According to DFT-HSE06, TiGeO4 (space group Cmmm) (1 + 1 superlattice) (remark: doubtful: two programs disagree under PBEsol) has a refractive index at a wavelength of 589 nm of 2.167 and an imaginary part of the refractive index at 193 nm of 0.816.

According to DFT-r2SCAN, LaGaTe2 (space group Pmn2_1) (remark: doubtful) has a refractive index at a wavelength of 589 nm of 4.807.

At the rSCAN level, AgBi (space group Pmma) (remark: doubtful) shows a refractive index at a wavelength of 589 nm of 2.028.

According to DFT-r2SCAN, VCr2 (space group Fd-3m) (remark: doubtful: two programs disagree under PBEsol) has a refractive index at a wavelength of 589 nm of 4.688, an imaginary part of the refractive index at 589 nm of 4.910 and a refractive index at a wavelength of 193 nm of 0.896.